Computed values

Cs4CoO2Te [I41/amd] was studied in r2SCAN, where its formation energy equals -1.25 eV/atom.

Within r2SCAN, Ca2Hf3Ta2O13 [P1] is found to have a formation energy of -3.45 eV/atom.

Within PBE, Mg2IrP [P63/mmc] is found to have a formation energy of -0.51 eV/atom.

LaNiBi₂ [P4/nmm] was studied in r2SCAN, where its formation energy equals -0.62 eV/atom.

BiFeO₃ [Pna2₁] was studied in r2SCAN, where its formation energy equals -1.48 eV/atom.

Within PBE, LaIrAl₂Si [I4mm] is found to have a formation energy of -0.84 eV/atom.

Within r²SCAN+U, CsCoF₄ [Cmcm] is found to have a formation energy of -2.48 eV/atom.

MoNICl₂ [P-1] was studied in r²SCAN+D4, where its formation energy equals -0.68 eV/atom.

Within r2SCAN, BaCa(CO₃)₂ [R-3c] is found to have a formation energy of -2.43 eV/atom.

Within r²SCAN+rVV10, Tl₃GeTe₃ [P-1] (nonmagnetic calculation) is found to have a formation energy of -0.26 eV/atom.

Within PBE, NiP [P6₃/mmc] is found to have a formation energy of -0.41 eV/atom.

KMgAs [P63/mmc] was studied in HSEsol, where its formation energy equals -0.64 eV/atom.

ZnTiN₂ [P6₃mc] was studied in r2SCAN, where its formation energy equals -1.01 eV/atom.

Li₃PSe₄ [I-42m] was studied in r2SCAN, where its formation energy equals -0.89 eV/atom.

ScBe₂ [P6₃/mmc] was studied in rev-vdW-DF2, where its formation energy equals -0.09 eV/atom.

Within r²SCAN+U, Ba2ZrMoO6 [P42/mmc] is found to have a formation energy of -3.15 eV/atom.